Simulation summary

Compound & Case & Theory & Remark & Result \\
\hline
rutile (titanium dioxide) & Tc-for-Ti substitution (TcTi), charge -2, spin 3/2, about Cs symmetry, nucleus: O with 3 Ti at 1.87 to 2.03 Å, 4.58 Å from the atom with the most spin & PBEsol on HSE06 geometries & this charge is never the stable one; the sign means little, as η is near 1 & quadrupole coupling eQVzz/h of ¹⁷O 0.87 MHz \\
m-hafnia & Os-for-Hf substitution (OsHf), charge +1, spin 3/2, about C1 symmetry, nucleus: O with 1 Os at 2.05 Å and 3 Hf at 2.18 to 2.33 Å, 2.05 Å from the atom with the most spin & r²SCAN on HSE06 geometries & - & quadrupole coupling eQVzz/h of ¹⁷O -3.33 MHz; net spin on the atom (in its Voronoi cell) 0.098 electrons \\